When neutral Sn(Cd) in CdSn3O4 (space group P2_1/m) (32-atom host supercell, chemical potentials taken from the elemental phases) is calculated with DFT-LDA (remark: doubtful: it includes the strain energy of another functional's geometry), the defect formation energy is -1.47 eV.

We ran HSE on Sr8Te3SeH8 (space group C2/m) and found that its density is 4.407 g/cm³, its mean distance to the nearest neighbour is 2.661 Å, its lattice constant a is 11.64 Å, its lattice constant b is 11.64 Å, its lattice constant c is 7.127 Å and its β of the conventional cell is 114.0 °.

We ran HSE12+SOC on the (010) surface of Cd2ZnS2Te (space group Imm2) (6.3 Å film) and found that its ionization potential is 5.68 eV.

When neutral O(i) in MgZnGa4O8 (space group C2/m) (28-atom host supercell, chemical potentials taken from the elemental phases) is calculated with DFT-LDA (remark: doubtful: it includes the strain energy of another functional's geometry), the defect formation energy is 1.91 eV.